Simulation summary

Within RPBE, Zn solute at the Ir Σ5(310)[001] STGB (fcc) (areal solute density 1.07 atoms/nm²) (remark: the same calculation in r2SCAN missed its lab check) is found to have a segregation energy at the most favorable segregation site, referenced to the lowest-energy bulk Ir site (negative means segregation is favorable) of -0.38 eV.